Computed values

formula & symmetry & theory & result \\
\hline
La$_2$CdSnO$_6$ & P2$_1$/c & PBEsol & shear modulus (Hill average) 51.17 GPa; Young's modulus (Hill average) 136.9 GPa \\
InAlN$_2$ & Pmn2$_1$ & PBE & shear modulus (Hill average) 80.28 GPa; Young's modulus (Hill average) 204.8 GPa \\
TiNi$_3$Al$_2$ & P$\bar{3}$m1 & PET-OMat-S (machine-learned potential) & shear modulus (Hill average) 58.79 GPa; Young's modulus (Hill average) 157.0 GPa; elastic constant C11 262.6 GPa; elastic constant C12 121.5 GPa; elastic constant C13 95.06 GPa; elastic constant C33 283.6 GPa \\
Sn$_4$S$_5$Te$_2$Se & Cm & PET-OMat-S (machine-learned potential) & shear modulus (Hill average) 18.71 GPa; Young's modulus (Hill average) 47.47 GPa; highest zone-centre vibration of the computed cell 292.8 cm⁻¹; energy of mixing from Sn4S5Se3 and Sn4S5Te3 in the R3m structure 4.503 meV/atom; Poisson's ratio (Hill average) 0.269; longitudinal speed of sound in a polycrystal 3.476 km/s \\
MnNiS2 & R-3m & PET-OMat-S (machine-learned potential) & shear modulus (Hill average) 40.22 GPa; Young's modulus (Hill average) 103.9 GPa; elastic constant C11 135.6 GPa; elastic constant C12 41.79 GPa; elastic constant C13 64.21 GPa; elastic constant C33 139.6 GPa \\
RuCoNi & P3m1 & MACE-MPA-0 (machine-learned potential) & shear modulus (Hill average) 124.5 GPa; Young's modulus (Hill average) 315.9 GPa; elastic constant C11 435.1 GPa; elastic constant C12 163.1 GPa; elastic constant C13 117.4 GPa; elastic constant C33 394.5 GPa \\
KRbHfCl$_6$ & F$\bar{4}$3m & PBEsol & shear modulus (Hill average) 8.54 GPa; Young's modulus (Hill average) 21.92 GPa; highest zone-centre vibration of the computed cell 340.8 cm⁻¹; Poisson's ratio (Hill average) 0.283; longitudinal speed of sound in a polycrystal 2.845 km/s; transverse speed of sound in a polycrystal 1.565 km/s \\
Ag$_5$W$_3$ & Im$\bar{3}$m & EAM (force field) & shear modulus (Hill average) 71.13 GPa; Young's modulus (Hill average) 192.3 GPa; elastic constant C11 265.6 GPa; elastic constant C12 192.3 GPa; elastic constant C44 110.7 GPa; highest zone-centre vibration of the computed cell 220.6 cm⁻¹ \\